{"formula": "Ba3Co(CN)3", "sg": "P6_3/m", "xc": "r²SCAN", "average Bader charge of Ba [e]": 1.45, "average Bader charge of Co [e]": 0.07, "average Bader charge of C [e]": 0.21, "average Bader charge of N [e]": -1.68}
{"formula": "Co-Ni-Ga compound Co5Ni2Ga", "sg": "Amm2", "xc": "r²SCAN", "average Bader charge of Co [e]": 0.05, "average Bader charge of Ni [e]": -0.26, "average Bader charge of Ga [e]": 0.28}
{"formula": "Li2Sc(HPO4)(PO4)", "sg": "P21", "xc": "r²SCAN", "average Bader charge of Li [e]": 0.91, "average Bader charge of Sc [e]": 2.21, "average Bader charge of H [e]": 0.69, "average Bader charge of P [e]": 3.89, "average Bader charge of O [e]": -1.56}
{"formula": "BiWO4F", "sg": "C2/m", "xc": "r²SCAN", "average Bader charge of Bi [e]": 2.21, "average Bader charge of W [e]": 2.97, "average Bader charge of O [e]": -1.11, "average Bader charge of F [e]": -0.76}
{"formula": "scandium platinum gallium germanide (ScPtGaGe)", "sg": "C2/m", "xc": "r²SCAN", "average Bader charge of Sc [e]": 1.59, "average Bader charge of Pt [e]": -1.51, "average Bader charge of Ga [e]": 0.07, "average Bader charge of Ge [e]": -0.14}
{"formula": "AuZn8", "sg": "I4/mmm", "xc": "r²SCAN", "average Bader charge of Au [e]": -0.89, "average Bader charge of Zn [e]": 0.11}
{"formula": "chromium tin fluoride (CrSnF4)", "sg": "C2/c", "xc": "r2SCAN+U", "average Bader charge of Cr [e]": 1.61, "average Bader charge of Sn [e]": 1.59, "average Bader charge of F [e]": -0.80}
{"formula": "Sc4Pt3In", "sg": "P4/mmm", "xc": "r²SCAN", "average Bader charge of Sc [e]": 1.63, "average Bader charge of Pt [e]": -1.91, "average Bader charge of In [e]": -0.78}
{"formula": "LiNiCr4Se8", "sg": "F-43m", "xc": "r²SCAN", "average Bader charge of Li [e]": 0.87, "average Bader charge of Ni [e]": 0.64, "average Bader charge of Cr [e]": 1.25, "average Bader charge of Se [e]": -0.82}
{"formula": "Mg-Ir-Ga compound Mg2IrGa3", "sg": "P6_3/mmc", "xc": "r²SCAN", "average Bader charge of Mg [e]": 1.61, "average Bader charge of Ir [e]": -2.21, "average Bader charge of Ga [e]": -0.34}
{"formula": "Sc4AsSe3", "sg": "I4/mmm", "xc": "r²SCAN", "average Bader charge of Sc [e]": 1.61, "average Bader charge of As [e]": -1.89, "average Bader charge of Se [e]": -1.52}
{"formula": "scandium manganese germanide (Sc2Mn3Ge)", "sg": "Ama2", "xc": "r²SCAN", "average Bader charge of Sc [e]": 1.42, "average Bader charge of Mn [e]": -0.48, "average Bader charge of Ge [e]": -1.40}
{"formula": "K2HgZn2H6", "sg": "P-1", "xc": "r²SCAN", "average Bader charge of K [e]": 0.84, "average Bader charge of Hg [e]": -0.05, "average Bader charge of Zn [e]": 0.67, "average Bader charge of H [e]": -0.49}
{"formula": "Ca5Ge2Si", "sg": "I4/mcm", "xc": "r²SCAN", "average Bader charge of Ca [e]": 1.32, "average Bader charge of Ge [e]": -1.96, "average Bader charge of Si [e]": -2.67}
{"formula": "Ag-Au-Ga compound AgAu7Ga3", "sg": "C2/m", "xc": "r²SCAN", "average Bader charge of Ag [e]": 0.27, "average Bader charge of Au [e]": -0.36, "average Bader charge of Ga [e]": 0.75}
{"formula": "Ba2AgO2F", "sg": "R-3m", "xc": "r²SCAN", "average Bader charge of Ag [e]": 0.36, "average Bader charge of Ba [e]": 1.56, "average Bader charge of O [e]": -1.30, "average Bader charge of F [e]": -0.88}
{"formula": "Gd-Pd-In compound GdPdIn", "sg": "P-62m", "xc": "r²SCAN", "average Bader charge of Gd [e]": 1.53, "average Bader charge of Pd [e]": -1.33, "average Bader charge of In [e]": -0.19}
{"formula": "Li-Au-Sn compound LiAuSn", "sg": "P6_3/mmc", "xc": "r²SCAN", "average Bader charge of Li [e]": 0.88, "average Bader charge of Au [e]": -1.17, "average Bader charge of Sn [e]": 0.29}
{"formula": "lanthanum indium sulfide (LaIn2S4)", "sg": "Cmcm", "xc": "r²SCAN", "average Bader charge of La [e]": 1.92, "average Bader charge of In [e]": 1.26, "average Bader charge of S [e]": -1.11}
{"formula": "YAgSe2", "sg": "P3m1", "xc": "r2SCAN+rVV10", "average Bader charge of Ag [e]": 0.34, "average Bader charge of Y [e]": 1.96, "average Bader charge of Se [e]": -1.15}
{"formula": "erbium iron aluminum silicide (ErFe4Al9Si6)", "sg": "P4_2/nmc", "xc": "r²SCAN", "average Bader charge of Er [e]": 1.51, "average Bader charge of Fe [e]": -2.56, "average Bader charge of Al [e]": 1.63, "average Bader charge of Si [e]": -0.99}
{"formula": "potassium strontium iridium oxide (K3Sr2IrO6)", "sg": "C2/m", "xc": "r²SCAN", "average Bader charge of K [e]": 0.81, "average Bader charge of Sr [e]": 1.56, "average Bader charge of Ir [e]": 1.92, "average Bader charge of O [e]": -1.25}
{"formula": "gadolinium cobalt osmium silicide (GdCoOsSi2)", "sg": "I-4m2", "xc": "r²SCAN", "average Bader charge of Gd [e]": 1.63, "average Bader charge of Co [e]": -0.36, "average Bader charge of Os [e]": -2.04, "average Bader charge of Si [e]": 0.38}
{"formula": "rubidium plutonium chloride (Rb3PuCl6)", "sg": "P2_1/c", "xc": "r2SCAN+U", "average Bader charge of Rb [e]": 0.88, "average Bader charge of Pu [e]": 2.07, "average Bader charge of Cl [e]": -0.78}